Computed values

crystal	space group	system	functional	remark	result
aluminum arsenide	-	arsenic vacancy (V(As)), total magnetic moment 1 μB for q = +2 and 0 μB for q = +1	HSE06 hybrid DFT	one charge is never the lowest (negative U); such barriers missed their lab check, and real ones can be far lower	Eb,p (classical, CC diagram, q = +1 before capture) 0.10 eV
Pca2_1 ZrO2 (011) slab in vacuum (8 cation layers)	-	c as the polar axis, uptake of 1 H2O per surface in a 38 Å² cell	one-shot HSE06 on r2SCAN+rVV10 orbitals and geometries	not checked against measurements; the bare film is only metastable; it may have no barrier to the lower form; sensitive to the arrangement of H; only metastable	ionisation energy change ΔIE from the bare film (bulk band-edge reference, two-face average) 0.70 eV
4H-silicon carbide	-	silicon–titanium complex (Si(C)–Ti(Si)), lowest-energy structure taken separately for each charge	HSE06 hybrid DFT	not checked against measurements	lowest principal value of the defect elastic dipole, q = -1, Fermi energy at the valence-band maximum (expansion positive) 21.2 eV; intermediate principal double-force moment of the defect (elastic dipole, positive = expansive), charge -1, Fermi level at the top of the valence band 31.9 eV; highest principal component of the elastic dipole tensor, P_max (charge state -1, Fermi level at the valence band maximum, positive for expansion of the host) 33.9 eV
cubic tantalum carbide	Fm-3m, #225	beryllium atom occupying a tantalum lattice site (Be(Ta)), rich limits from the elemental reference phases or the onset of spontaneous vacancy formation, neglecting secondary compound phases	PBEsol on r2SCAN geometries	not checked against measurements	Be impurity formation energy in the Ta-rich limit, referenced to bulk Be 2.11 eV; Be impurity formation energy in the C-rich limit, referenced to bulk Be 1.68 eV
silicon	-	antimony–chlorine complex (Sb(Si)–Cl(i)), lowest-energy structure taken separately for each charge	HSE06 hybrid DFT	it may have changed its form	E_f(ε) − E_f(0) for charge state q = 0, biaxial strain ε = +2% in the (001) plane, most favorable orientation -499 meV; change in defect formation energy at +1% strain under uniaxial stress along [110] for charge state 0, most favorable orientation -191 meV
aqueous-phase conversion of [Ce(H2O)8]³⁺ to [Ce(C6H15NO3)(H2O)5]³⁺ by uptake of neutral C6H15NO3 and loss of 3 H2O	-	ligand, in any protonation state: triethanolamine	ωB97M-V/SMD//B3LYP-D4 with no outer waters	this method missed its lab check; the method's mean absolute error on like measurements is 9.3 log units	log K for binding at 25 °C 7.3; standard Gibbs energy of reaction (ΔrG°) at 25 °C -41.4 kJ/mol
cubic ordered Mg0.125Zn0.875Se	F-43m, #216	iridium atom occupying a magnesium lattice site (Ir(Mg)), chemically ordered alloy	DD-RSH-CAM	-	nearest-neighbor Ir-Se distance (charge state -1) 2.46 Å; distance of the Ir atom from the lattice site, charge -1 0.31 Å
Si on Ga's site with added H near the interface of SiO2 on the polar faces of GaN	-	3.3 Å into the GaN from interface 1, the Ga face, (0001), of GaN against SiO2	HISS	one site in one model; its depth differs with its charge; the same calculation in HSE06 missed its lab check	+2/+1 trap level above the GaN valence band edge 2.73 eV; +1/0 trap level above the GaN valence band edge 3.16 eV
alpha-quartz SiO2	P3221	C on O's site next to interstitial Li, net spin 1 μB at charge +2 and 2 μB at charge +1, in a metastable form at charge +1	HSE06 hybrid DFT	one charge is never the lowest (negative U); the pair isn't bound at some charges; one vibration describes it poorly; such values missed their lab check	S (q = +2, from the q = +1 geometry) 55; effective phonon frequency ħΩ for charge state +2 in the +2/+1 configuration coordinate diagram 32 meV; effective phonon frequency ħΩ for charge state +1 in the +2/+1 configuration coordinate diagram 21 meV; free-to-bound emission linewidth at 0 K (hole capture in charge state +1) 0.50 eV
gas-phase oxidative addition WCp2 + H2 → WH2Cp2	-	-	transition-state theory with Eckart tunneling on ωB97M-V//ωB97X-D3(BJ)	this method missed its lab check on rates; spin-contaminated; needs a change of spin, so may be far slower; another path, which needs no crossing of spins, may set the rate; may be far slower at low pressure; strong spin-orbit coupling is left out	log10 of the per-collision reaction probability for the singlet pathway at 100 °C in the high-pressure limit -8.6; log10 of the per-collision reaction probability for the singlet pathway at 200 °C in the high-pressure limit -7.2; log10 of the per-collision reaction probability for the singlet pathway at 300 °C in the high-pressure limit -6.3; log10 of the per-collision reaction probability for the singlet pathway at 400 °C in the high-pressure limit -5.6
rutile SnO2	P42/mnm	vacancy of O, net spin 1 μB at charge +1 and 0 μB at charge 0	r2SCAN meta-GGA	such energies were too low in their lab check	vertical photoionisation energy for electron release from charge state 0 1.09 eV; vertical transition energy for radiative hole capture, initial charge state 0 0.68 eV
Cl substituting for Al at the Σ5 (310)[001] symmetric tilt grain boundary in θ-CuAl2	-	segregant areal density 2.2 nm^-2	LAK + Landauer transport	the same calculation in r2SCAN missed its lab check on pure metals' clean boundaries; may include another fault beside the boundary; may not be converged	ΔγGB (specific resistance change from the clean GB) 0.32 fΩ m²; areal resistance 0.844 fΩ m²; average probability of electron reflection 43.4 %; Landauer G/A 0.5142 ×10¹⁵ S/m²
reaction Rh(C2H4)2(Cp)* → Rh(C2H4)(Cp)* + C2H4* on Rh(111) precovered with 7.6 CO per nm²	-	lateral cell area: 1.57 nm²	harmonic transition-state theory on r2SCAN+rVV10//rev-vdW-DF2	the same calculation in rev-vdW-DF2 missed its lab check on clean surfaces' barriers; the slab's lower magnetic state isn't used; may be too fast, as any rise to the separated fragments isn't counted	log10 k_fwd (s⁻¹) at 200 °C -11.3; log10 k_fwd (s⁻¹) at 300 °C -7.1; log10 k_fwd (s⁻¹) at 400 °C -4.1
ferroelectric orthorhombic hafnium oxide	-	tantalum–yttrium complex (Ta(Hf)–Y(Hf)), charge -1, spin 1/2, about C1 symmetry, nucleus: Hf with 7 O at 2.03 to 2.24 Å, 3.39 Å from the atom with the most spin	PBEsol on HSE06 geometries	the electron may be partly the host's own	Voronoi atomic spin population ρ 0.013 electrons
a-In–Ga–Zn–O with cation ratio In:Ga:Zn = 2:3:1	-	O atom (bonded to 2 In and 1 Ga; to 3 In and 1 Ga without the defect; 2.64 Å from the defect) at an O vacancy (charge 0; the missing O was bonded to 3 In and 1 Ga; nearest metals In at 1.7 Å, In at 2.3 Å, Ga at 2.5 Å, Ga at 2.8 Å and In at 2.8 Å)	HSE06 on r2SCAN geometries	such values missed their lab check; a learned potential made the glass	¹⁷O QCC (C_Q) 4.29 MHz
monoclinic gallium oxide	-	lithium–lithium complex (Li(Ga)–Li(i)), charge 0, spin 1/2, on the Ga site with 4 O at a mean 1.84 Å, about C1 symmetry, nucleus: O with 3 Ga at 1.85 to 1.99 Å, 2.5 Å from the atom with the most spin	HSE06 hybrid DFT	a lower, rearranged state exists	l = 1 component of the spin population in the atom's PAW sphere 0.119 electrons
C vacancy near the interface of nitrided SiO2 on the polar faces of 4H-SiC	-	1.3 Å into the 4H-SiC from interface 1, the Si face, (0001), of 4H-SiC against nitrided SiO2, at a site bonded to 4 Si	r2SCAN meta-GGA	one site in one model; the same calculation in HSE06 missed its lab check	U_eff (q = -1) 0.31 eV
reactant complex of the gas-phase protolysis Nb((CH3)3CN)(N(CH3)2)3 + CH3CH(CH3)OH → Nb(CH3CH(CH3)O)((CH3)3CN)(N(CH3)2)2 + HN(CH3)2	-	spin singlet	ωB97X-D3(BJ)	-	scissile Nb–N bond distance 2.01 Å; bond order (Mayer) of the Nb–N bond broken on going from reactants to products 0.78; scissile H–O bond distance 0.97 Å; bond order (Mayer) of the H–O bond broken on going from reactants to products 0.93; Nb–O distance (bond formed in the reaction) 3.93 Å; Mayer bond order of the Nb–O bond formed in the reaction 0.03
wurtzite Zn0.67Mg0.33O:La with 4.17% cation-site substitution and 2.08% of cation sites vacant for charge compensation	-	stress-free, single Zn29Mg16La2O48 special quasirandom structure, collective polarization reversal through the hexagonal-BN-like intermediate	r2SCAN+rVV10	-	transition-state cell volume normalised by the number of cation sites 23.09 Å3; c/a ratio in the transition-state geometry 1.315; calculated Eg (at the transition state) 2.1 eV
SiF3-CH2OH cluster (modelling a low-k film, as deposited or after a plasma) undergoing H3O⁺-assisted hydrolysis of its Si-C bond in water	-	3 extra explicit H2O, [etchant] = 1 M, associative pathway	PBE0-D3(BJ)/SMD//B3LYP-D4	this method missed its lab check; probably too high, as the hydronium must stay beside the bond	free energy of activation ΔG_act (25 °C, max. rise from reactants or any prior minimum) 161.4 kJ/mol; log10(k_Eyring/s⁻¹) per bond at 25 °C with 1 mol/L etchant -15.5
hexagonal tantalum nitride	P-62m, #189	vacancy-mediated molybdenum diffusion, substituting for Ta, as a complex with a vacant Ta site	optB86b-vdW on r2SCAN geometries	the same calculation in r2SCAN missed its lab check; may not be converged with the cell's size	diffusion activation energy at constant vacancy concentration 3.92 eV
oxidative addition Pt(CH2CHCH2)2(g) + CH3OH(g) → PtH(CH2CHCH2)2(CH3O)(g)	-	-	ωB97M-V//ωB97X-D3(BJ)	this method missed its lab check on activation energies	enthalpy barrier at 298 K with respect to the free reactants on the singlet potential energy surface 193.6 kJ/mol
a 5-atom Bi cluster on bare β-Mo2N(001)	-	lowest form found, unreacted with the surface	DFT (PBEsol)	the same calculation in r2SCAN+rVV10 missed its lab check; a much lower form may have been missed	island binding energy per atom with respect to well-separated adatoms (> 0 if bound) -0.37 eV; binding energy of one atom to the rest of the adsorbed cluster, relative to an isolated adatom (positive if bound) -0.25 eV; per-atom atomization energy of the supported cluster, to free atoms and the bare surface 4.11 eV; energy cost of dividing into two surface-bound clusters with 3 and 2 atoms 0.86 eV
reaction (Cp)* → cyclo[CCHCHCHCH]* + H* on Si-terminated MnP-type RhSi(011) (axes b < a < c) precovered with 12.6 Si per nm²	-	lateral cell area: 1.58 nm²	harmonic transition-state theory on RPBE//rev-vdW-DF2	the surface itself rearranges; the barrier may be too high, as the path starts above the reactants' lowest state; the search may have missed a lower arrangement of the layer	log10 k_fwd (s⁻¹) at 200 °C 1.7; log10 k_fwd (s⁻¹) at 300 °C 3.8; log10 k_fwd (s⁻¹) at 400 °C 5.4; log10 of the reverse rate constant in s⁻¹ at 300 °C, per site at unit coverages -0.8
CoSi2 deposited by thermal ALD on Co/Si-terminated CoSi2(110), Co(iPr-amd)2 then Si2H6	-	doses: 10 Pa for 2 s then 100 Pa for 10 s, with 5 s purges, iPr-amd: N,N'-diisopropylacetamidinate	a mean-field microkinetic model on rev-vdW-DF2 (worse than guessing on published processes)	this model missed its lab check; the precursor already loosens a ligand as it lands; the model has no sink for the precursor's carbon, so any that stays limits growth; no growth of CoSi2, with solid C favoured; that may be false, as this functional puts deposition too far uphill; not yet steady	net Co gain per ALD cycle at a substrate temperature of 100 °C 0.00 atoms/nm²; net Si gain per ALD cycle at a substrate temperature of 100 °C 0.0094 atoms/nm²
wurtzite AlN	P63mc	S on N's site, charge 0, spin 1/2, about Cs symmetry, nucleus: N with 4 Al at 1.85 to 1.90 Å, 3.29 Å from the atom with the most spin	HSE06 hybrid DFT	-	a_iso(¹⁴N) 31.7 MHz; axial part b of the ¹⁴N hyperfine interaction (A∥ = a_iso + 2b) 2.03 MHz; CQ(¹⁴N) -0.21 MHz; asymmetry parameter η 0.75; Voronoi atomic spin population ρ 0.058 electrons; atomic s spin population ρs (PAW sphere) 0.010 electrons
clean In0.5Ga0.5As(110) surface	-	etch step *GaF + HF(g) → *GaF-F + H (on 1 As) (HF splitting its H-F bond; once the site has reacted with 1 HF), 1.46 nm² slab model	transition-state theory on rev-vdW-DF2//r2SCAN+rVV10	not checked against measurements; a higher saddle may lie on the way; the alloy is an ordered stand-in	log₁₀[r(1 Torr, 250 °C)/s⁻¹] for reaction from the gas phase (r per free site) 2.9; log₁₀[r(1 Torr, 600 °C)/s⁻¹] for reaction from the gas phase (r per free site) 3.0; decadic logarithm of the barrier-crossing rate constant in s⁻¹ from the adsorbed state at 25 °C -2.1; decadic logarithm of the barrier-crossing rate constant in s⁻¹ from the adsorbed state at 250 °C 4.6; decadic logarithm of the barrier-crossing rate constant in s⁻¹ from the adsorbed state at 600 °C 8.2
(2×2)-O/Ru(0001) (0.25 ML, hcp hollow)	-	I atom (bonded to Si) of intact adsorbed SiI4, surface coverage 0.99 nm⁻²	r2SCAN on r2SCAN+rVV10 geometries	at best metastable, as a reacted form is lower; a charge-transfer final state, so the main line may lie higher	QTAIM charge of I in the presence of the core hole, including the hole's charge 0.03 e; gain in QTAIM electron population of the adsorbate due to the core hole (exaggerates the charge transfer) 0.98
an O vacancy with 2 N in place of 2 O beside it near the interface of amorphous HfO2 on amorphous In3GaZn2O8	-	0.1 Å into the amorphous HfO2 from interface 1	TASK	one site in one model; a metastable level in HSE06; the glass itself may hold the carrier; involves a charge at which two N have bonded as N2 or its anion; the defect moves or rebonds away from this site; an unsure charge correction; the same calculation in HSE06 missed its lab check	thermodynamic charge-state transition energy (+5/+4) measured from the valence band top of amorphous In3GaZn2O8 0.98 eV
rutile titanium dioxide	-	rhenium atom occupying a titanium lattice site (Re(Ti)), total magnetic moment 3 μB for q = 0 and 4 μB for q = -1	HISS	the spin is unsure; depends on the cell's size; the host also self-traps holes; from an extrapolated curve; such barriers missed their lab check, and real ones can be far lower	Eb,p (classical, CC diagram, q = -1 before capture) 1.38 eV; ΔEb for h⁺ capture (Marcus), initial charge state -1 1.26 eV
N on O's site near the interface of amorphous Al2O3 on amorphous InGa3Zn2O8	-	2.5 Å into the amorphous InGa3Zn2O8 from interface 1, at a site bonded to 2 Ga + 2 Zn	HSE06 hybrid DFT	one site in one model; a metastable level; this method missed its lab check; includes rebonding	unrelaxed trap level (0 → -1, initial-state geometry) above the valence band top of amorphous InGa3Zn2O8 3.26 eV; lattice relaxation energy following the vertical 0 → -1 transition 1.61 eV; unrelaxed trap level (-1 → 0, initial-state geometry) above the valence band top of amorphous InGa3Zn2O8 0.50 eV; lattice relaxation energy following the vertical -1 → 0 transition 1.15 eV; offset ΔQ of the potential energy minima in the configuration coordinate diagram, 0/-1 6.4 amu^½ Å
amorphous In-Zn mixed oxide with a molar In-to-Zn ratio of 1:5	-	Zn atom (bonded to 4 O; 3.73 Å from the defect) at an O vacancy (charge 0; the missing O was bonded to 2 In and 2 Zn; nearest metals In at 1.2 Å, Zn at 2.0 Å, In at 2.5 Å, Zn at 2.7 Å and Zn at 3.6 Å)	HSE06 on r2SCAN geometries	such values missed their lab check; a learned potential made the glass	⁶⁷Zn NMR quadrupolar coupling parameter C_Q 15.3 MHz